| Formula | Case | Method | Remark | Segregation energy at the most stable site, relative to the most stable site in bulk Cu (negative = bound) [eV] |
|---|---|---|---|---|
| Si at the Σ27 (115)[1-10] symmetric tilt grain boundary in fcc Cu | 1.0 solute atoms per nm² | GGA-PBEsol | the same calculation in r2SCAN missed its lab check; may depend on the cell's size | -0.13 |